Within PBEsol+D3(BJ), the (100) body-centered tetragonal ZnO surface (8.3 Å thin film) is found to have a surface energy of 1.17 J/m2.

the (11-20) trigonal AlGaIn2P4 surface in P3m1 (6.1 Å thin film) was studied in r2SCAN+SOC (remark: doubtful: it includes the strain energy of another functional's geometry), where its surface energy equals 0.75 J/m2.

Within PW91, the (110) ZB InP surface (10.4 Å thin film) (remark: doubtful: it includes the strain energy of another functional's geometry) is found to have a surface energy of 0.60 J/m2. As measured, it has a surface energy of 0.86 J/m² (single crystal, (110) face, indentation bend fracture).

Within PET-OMAD-S (machine-learned potential), the (001) surface of MnP-type PdGe in Pnma (9.5 Å film) is found to have a surface energy of 1.31 J/m2.

the (110) rock-salt PbSe surface (8.8 Å thin film) was studied in PBE, where its surface energy equals 0.24 J/m2.

the (11-20) trigonal ordered HgS0.5Te0.5 surface in P3m1 (4.4 Å thin film) was studied in MACE-MPA-0 (machine-learned potential), where its surface energy equals 0.04 J/m2.

Within PET-OMat-S (machine-learned potential), the (010) orthorhombic NiCoGeSi surface in Pmc21 (11.6 Å thin film) is found to have a surface energy of 1.88 J/m2.

Within PBE, the (001) orthorhombic ordered W0.5Mo0.5 surface in Pmmm (4.4 Å thin film) (remark: doubtful: it includes the strain energy of another functional's geometry) is found to have a surface energy of 2.91 J/m2.

the (11-20) hexagonal La2O2S surface in P-3m1 (10.2 Å thin film) was studied in PBE, where its surface energy equals 0.86 J/m2.

The (110) surface of ZnTe in F-43m (8.7 Å film) was studied in PET-OMat-S (machine-learned potential), where its surface energy equals 0.23 J/m2. As measured, it has a surface energy of 0.56 J/m² ((110) face, fracture energy, fracture experiments).

Within PBEsol, the (110) 3C-GaP surface (11.7 Å thin film) (remark: doubtful: it includes the strain energy of another functional's geometry) is found to have a surface energy of 0.88 J/m2. As measured, the (110) surface of GaP (F-43m) has a surface energy of 1.9 J/m² (zinc-blende, (110) face).

Within PET-OMAD-S (machine-learned potential), the (11-20) trigonal In3NPSb surface in P3m1 (6.1 Å thin film) is found to have a surface energy of 0.42 J/m2.

Within PET-OMAD-S (machine-learned potential), the (100) tetragonal Cu2SrSb2 surface in P4/nmm (6.8 Å thin film) is found to have a surface energy of 0.62 J/m2.

The (110) surface of Fe2PtPd in Pmmm (4.4 Å film) was studied in PET-OMat-S (machine-learned potential), where its surface energy equals 1.63 J/m2.

the (100) ThCr2Si2-type Ir2YSi2 surface (12.0 Å thin film) was studied in LDA, where its surface energy equals 2.45 J/m2.

Within r2SCAN, the (110) rock-salt LaAs surface (15.3 Å thin film) is found to have a surface energy of 1.22 J/m2.

The (010) surface of Cd2ZnSeTe2 in Imm2 (6.6 Å film) was studied in LDA (remark: doubtful: it includes the strain energy of another functional's geometry), where its surface energy equals 0.41 J/m2.

Within LDA, the (100) monoclinic MoAs2 surface in C2/m (3.9 Å thin film) (remark: doubtful: it includes the strain energy of another functional's geometry) is found to have a surface energy of 1.52 J/m2.

Within PBE, the (001) orthorhombic Bi2Ca surface in Cmcm (9.0 Å thin film) (remark: doubtful: it includes the strain energy of another functional's geometry) is found to have a surface energy of 0.46 J/m2.

Within PBE, the (11-20) surface of Hf3Zr in P-6m2 (8.0 Å film) is found to have a surface energy of 1.80 J/m2.

Within PET-MAD-S 1.6+D3(BJ) (machine-learned potential), the (010) orthorhombic ZnGeN2 surface (13.0 Å thin film) is found to have a surface energy of 2.09 J/m2.

Within Buckingham (force field), the (001) orthorhombic TiO2 surface in Pnma (13.5 Å thin film) is found to have a surface energy of 0.73 J/m2. When TiO2 (rutile, P42/mnm) is measured, the mean surface energy is 2.2 J/m² (calorimetry).

the (110) monoclinic Mo6C5 surface in C2/m (4.4 Å thin film) was studied in PET-OMAD-S (machine-learned potential), where its surface energy equals 2.39 J/m2.

the (111) cubic LiPd3 surface in Pm-3m (9.0 Å thin film) was studied in PBE, where its surface energy equals 1.14 J/m2.

Within r2SCAN, the (11-20) tr3-CaSi2 surface (3.8 Å thin film) is found to have a surface energy of 0.98 J/m2.

the (110) orthorhombic WTa surface in Cmme (9.2 Å thin film) was studied in r2SCAN, where its surface energy equals 3.34 J/m2.

the (11-20) hexagonal Cu2La surface in P6/mmm (10.7 Å thin film) was studied in PBEsol, where its surface energy equals 1.32 J/m2.

Within revPBE, the (111) cubic Cd3Au surface in Pm-3m (9.8 Å thin film) (remark: doubtful: it includes the strain energy of another functional's geometry) is found to have a surface energy of 0.05 J/m2.

the (001) SC16 GaAs surface in Pa-3 (10.6 Å thin film) was studied in PET-OMAD-S (machine-learned potential), where its surface energy equals 0.50 J/m2. In experiments on GaAs (F-43m), the surface energy is 0.73 J/m² (single crystal, (110) face, indentation bend fracture).

Within WC, the (010) triclinic Al5Cu2 surface in P-1 (17.0 Å thin film) (remark: doubtful: it includes the strain energy of another functional's geometry) is found to have a surface energy of 1.14 J/m2.

The (11-20) surface of CuPt-ordered InAlP2 in R3m (4.0 Å film) was studied in PET-OMAD-S (machine-learned potential), where its surface energy equals 0.69 J/m2.

the (110) cubic SnCuMg surface in F-43m (8.7 Å thin film) was studied in PBEsol, where its surface energy equals 1.04 J/m2.